spinel CdIn2O4 (space group Fd-3m) (+1.6% biaxial strain in the (001) plane) was studied in PBE, where its effective mass of electrons equals 0.15 m_e.
rutile titanium dioxide (+5.4% shear strain between [110] and [001]) was studied in AM05 (remark: doubtful), where its effective mass of electrons equals 0.80 m_e. When unstrained TiO2 (anatase, I41/amd) is measured, the electron mass is 1 m_e (single crystal).
Within PBE, La2Y2Lu2O9 (space group #156) is found to have an effective mass of electrons of 1.95 m_e.
SnSi4Ge5 (space group Cm) was studied in GFN1-xTB (tight binding) (remark: doubtful), where its effective mass of electrons equals 0.34 m_e.
β-zinc pyrovanadate (+1% biaxial strain in the (010) plane) was studied in PBEsol, where its effective mass of electrons equals 1.33 m_e.
In2AlGaO6 (space group #146) (-2% biaxial strain in the (0001) plane) was studied in PBE, where its effective mass of electrons equals 0.23 m_e.
W2SSeTe2 (space group #156) was studied in r²SCAN+D3(BJ) (remark: doubtful), where its effective mass of electrons equals 0.57 m_e.
Within LDA, GeSi3 (space group #8) (+0.75% uniaxial strain along [100]) is found to have an effective mass of electrons of 0.27 m_e.
rhombohedral ScCuO2 was studied in r²SCAN, where its effective mass of electrons equals 0.70 m_e.
Pb3Ti2SnO9 (space group #8) was studied in r²SCAN+rVV10 (remark: doubtful), where its effective mass of electrons equals 1.49 m_e.
alpha-aluminum phosphate was studied in PBE, where its effective mass of electrons equals 0.52 m_e.
cubic K2Sn2O3 was studied in PBEsol (remark: doubtful), where its effective mass of electrons equals 0.69 m_e.
Within PBEsol+U, Pb2TiSnO6 (space group #123) (remark: doubtful) is found to have an effective mass of electrons of 0.43 m_e.
Within PBE, Al5InGa2Sb2As6 (space group Pm) (+1% uniaxial strain along [010]) is found to have an effective mass of electrons of 0.07 m_e.
Within r²SCAN+D3(BJ), CsKGe2Br6 (space group #6) is found to have an effective mass of electrons of 0.59 m_e.
Within PBE, MgCdZn2O4 (space group P3m1) (+2% uniaxial strain along [11-20]) is found to have an effective mass of electrons of 0.17 m_e.
Sc2GaAlO6 (space group #187) (-2.4% biaxial strain in the (0001) plane) was studied in r²SCAN, where its effective mass of electrons equals 0.60 m_e.
SrCa3Zn2N4 (space group #38) was studied in PBEsol, where its effective mass of electrons equals 1.28 m_e.
Ge2SSe (space group #9) was studied in rev-vdW-DF2, where its effective mass of electrons equals 0.25 m_e.
Within PBE, GaBP2 (space group #160) (+0.8% biaxial strain in the (0001) plane) is found to have an effective mass of electrons of 0.33 m_e.
InAl4N5 (space group #166) (-2.25% biaxial strain in the (0001) plane) was studied in mBJ (remark: doubtful), where its effective mass of electrons equals 0.54 m_e.
In3AlN4 (space group #7) was studied in r²SCAN, where its effective mass of electrons equals 0.11 m_e.
PtGeO2 (space group #99) was studied in LDA (remark: doubtful), where its effective mass of electrons equals 0.38 m_e.
NbS2Cl2 (space group #12) (-1.6% uniaxial strain along [100]) was studied in PBE+D3(BJ), where its effective mass of electrons equals 0.94 m_e.